Simulation summary

| crystal | system | theory | remark | result |
|---|---|---|---|---|
| hydroxylated (0001) surface of α-Al2O3 with a bridging OH density of 15.3 nm⁻² | surface O atom (bonded to 2 Al, and to Hf of the adsorbate; level with the adsorbate-free surface's top heavy atom; one of 2 alike) beside the adsorbed product of the step O-H* + O-Hf(OH)3* → (O)2Hf(OH)2* + H2O (earlier: HfCl4 binds at O-H and loses Cl as HCl, then H2O replaces the grafted group's Cl with OH, releasing HCl (three times)), coverage 0.73 per nm² | HSE06 ΔSCF on r2SCAN+rVV10 geometries | its lab check passed, but had no case like this; the product may have lower forms | O 1s BE (vs. E_vac of the adsorbate-free surface, one-point calibration to experiment) 534.03 eV; O 1s relative binding energy (substrate line set to zero) -0.13 eV |
| α-cristobalite SiO2(101) with 4.9 single silanols per nm² | surface O atom (bonded to Si, and to V of the adsorbate; 0.4 Å below the adsorbate-free surface's top heavy atom) beside the adsorbed product of the step O-H* + VCl4 → O-VCl3* + HCl, coverage 0.61 per nm² | r2SCAN ΔSCF on r2SCAN+rVV10 geometries | its lab check passed, but had no case like this; the product may have lower forms | O 1s BE (vs. E_vac of the adsorbate-free surface, one-point calibration to experiment) 537.54 eV; O 1s relative binding energy (substrate line set to zero) -0.43 eV; ΔBE_initial(O 1s) vs. substrate peak 0.71 eV; relaxation contribution to the O 1s chemical shift with respect to the substrate peak -1.14 eV |
| bare W(110) | O atom (bonded to C, and to 2 W of the surface) of intact adsorbed RuCpEt(CO)2, coverage 0.88 per nm² | PBEsol ΔSCF on r2SCAN+rVV10 geometries | its lab check passed, but had no case like this | O 1s core-level binding energy (CLBE, Fermi-level reference, aligned to one measured peak) 531.70 eV |
| TiN(111) slab capped by a complete layer of NH in place of the next N plane | O atom (bonded to Ti of the surface; accepting an H bond from O) of reacted H2O2 (split into O (on Ti) and H2O (with no bond to the surface)), coverage 1.08 per nm² | PBEsol ΔSCF on r2SCAN+rVV10 geometries | its lab check passed, but had no case like this; an idealized termination; other products may be lower | O 1s core-level binding energy (CLBE, Fermi-level reference, aligned to one measured peak) 529.48 eV |
| Ta2O5 (amorphous, 4.7 surface OH per nm²) | surface O atom (bonded to H and Ta, and to Al of the adsorbate; 2.3 Å below the adsorbate-free surface's top heavy atom) beside the adsorbed product of the step O-H* + O-AlMe2* → (O)2AlMe* + CH4 (earlier: AlMe3 monomer binds at O-H and loses Me as CH4), coverage 0.79 per nm² | HSE06 ΔSCF on r2SCAN+rVV10 geometries | its lab check passed, but had no case like this; one small patch, and a learned potential made the glass; the surface is metastable, as it has a lower form; the product may have lower forms | O 1s BE (vs. E_vac of the adsorbate-free surface, one-point calibration to experiment) 537.16 eV; O 1s relative binding energy (substrate line set to zero) 1.84 eV |
| hydroxyl-terminated hexagonal La2O3(0001) with a surface OH density of 10.0 nm⁻² | surface O atom (bonded to 5 La; 3.3 Å below the adsorbate-free surface's top heavy atom) beside reacted HCOOH (split into CHO2 (on La) and H (on O)), coverage 0.83 per nm² | PBEsol ΔSCF on r2SCAN+rVV10 geometries | its lab check passed, but had no case like this; one of several forms of this termination; the surface is metastable, as it has a lower form; other products may be lower; a little less sure, as it converged slowly | O 1s BE (vs. E_vac of the adsorbate-free surface, one-point calibration to experiment) 532.05 eV |
| clean bixbyite Y2O3(111) surface | O atom (in C5HF6O2; bonded to C, and to 2 Y of the surface) of reacted hexafluoroacetylacetone (enol) (split into C5HF6O2 (on Y) and H (on O)), coverage 0.52 per nm² | r2SCAN ΔSCF on r2SCAN+rVV10 geometries | its lab check passed, but had no case like this; other products may be lower; less sure, as electrons probably drifted into a level that the hole pulls down | O 1s BE (vs. E_vac of the adsorbate-free surface, one-point calibration to experiment) 537.43 eV; O 1s relative binding energy (substrate line set to zero) 3.62 eV; relaxation contribution to the O 1s chemical shift with respect to the substrate peak 0.60 eV |
| amorphous SiO2 between Mo(110) electrodes with 1.8 more O per nm² | O atom (bonded to 1 B at 1.39 Å, 1 Si at 1.64 Å and 1 Mo at 2.38 Å; bonded to the added B; 2.3 Å into the amorphous SiO2 from the electrode's outer plane) at interstitial B (1.7 Å into the amorphous SiO2 from the electrode's outer plane) in a stack | PBEsol ΔSCF on r2SCAN geometries | atoms' shifts narrowly missed their lab check; one small model of the interface; the stack has a lower, rebuilt form; includes a wider rearrangement of the stack; the oxide's binding energies are probably too high | O 1s XPS peak position in binding energy (EF = 0, calibrated to one measured peak) 532.51 eV |
| clean bixbyite In2O3(111) surface | O atom (bonded to H and C, and to In of the surface; donating an H bond to O) of intact adsorbed hexafluoroacetylacetone (enol), coverage 0.56 per nm² | r2SCAN ΔSCF on r2SCAN+rVV10 geometries | its lab check passed, but had no case like this | O 1s BE (vs. E_vac of the adsorbate-free surface, one-point calibration to experiment) 538.01 eV; O 1s relative binding energy (substrate line set to zero) 3.08 eV; ΔBE_initial(O 1s) vs. substrate peak 1.59 eV; relaxation contribution to the O 1s chemical shift with respect to the substrate peak 1.49 eV |
| hydroxylated wurtzite ZnO(10-10) with 3.0 on-top OH, 3.0 μ-OH and 3.0 H2O per square nanometre | surface O atom (bonded to H and Zn, and to Al of the adsorbate; donating an H bond to O; 0.1 Å above the adsorbate-free surface's top heavy atom) beside the adsorbed product of the step O-H* + AlCl3 → O-AlCl2* + HCl, coverage 0.75 per nm² | r2SCAN ΔSCF on r2SCAN+rVV10 geometries | its lab check passed, but had no case like this; the product may have lower forms | O 1s BE (vs. E_vac of the adsorbate-free surface, one-point calibration to experiment) 536.33 eV; O 1s relative binding energy (substrate line set to zero) 1.37 eV; ΔBE_initial(O 1s) vs. substrate peak 0.02 eV; relaxation contribution to the O 1s chemical shift with respect to the substrate peak 1.35 eV |
| p(2×1)-O/Mo(110) (0.5 ML, threefold hollow) | O atom (bonded to C and Si; one of 2 alike) of intact adsorbed Si(OEt)4, coverage 0.89 per nm² | PBEsol ΔSCF on r2SCAN+rVV10 geometries | its lab check passed, but had no case like this; at best metastable, as a reacted form is lower; the hole is probably overscreened in this small cell | O 1s core-level binding energy (CLBE, Fermi-level reference, aligned to one measured peak) 532.73 eV |
| hydroxylated monoclinic HfO2(-111) surface (2.3 terminal OH/nm², 2.3 bridging OH/nm²) | surface O atom (bonded to H and Hf, and to Hf of the adsorbate; donating an H bond to N; 0.1 Å above the adsorbate-free surface's top heavy atom) beside intact adsorbed Hf(NEt2)4, coverage 0.57 per nm² | PBEsol ΔSCF on r2SCAN+rVV10 geometries | its lab check passed, but had no case like this; at best metastable, as a reacted form is lower | O 1s BE (vs. E_vac of the adsorbate-free surface, one-point calibration to experiment) 535.73 eV; O 1s relative binding energy (substrate line set to zero) 0.38 eV |